Computed values

We ran DFT-PBEsol on SnCd$_{5}$S$_{5}$Te (space group #156) and found that its density is 6.153 g/cm³, its mean distance to the nearest neighbour is 2.758 Å, its lattice constant a is 3.911 Å, its lattice constant c is 19.73 Å and its mean distance from the Cd site to its first shell of neighbours is 2.741 Å.
When CuBS$_{2}$ (space group #122) (-0.5% uniaxial deformation along [110]) is calculated with DFT (r2SCAN) (remark: without LO-TO splitting), the highest zone-center phonon is 657 cm-1.
We ran DFT-PBEsol on Al$_{4}$Pt (space group #166) and found that its volume is 15.7 Å³/atom.
When Mn3Ni2 (space group Immm) is calculated with AM05 (remark: doubtful), the magnetic moment is 0.00 μB/atom.
We ran HISS on Ag$_{2}$AuTi (space group #139) (at the lattice parameters of ScAuAg$_{2}$) and found that its computed band gap is 0.00 eV.
We ran hybrid DFT (HSE06) on AgAuCl$_{6}$ (space group #148) and found that its volume is 25.3 Å³/atom.
We ran DFT (r2SCAN) on GaZn$_{2}$Nb (space group #123) (-1.5% uniaxial deformation along [100]) and found that its lattice constant c is 3.998 Å, its density is 8.192 g/cm³, its mean distance to the nearest neighbour is 2.728 Å, its shortest distance from Ga to its first shell of neighbours is 2.728 Å, its longest distance from Ga to its first shell of neighbours is 2.791 Å and its mean transverse strain is 0.410 %.
When Cu5NiCo2 (space group I4/mmm) is calculated with PET-OMat-S (machine-learned potential), the volume is 11.5 Å³/atom.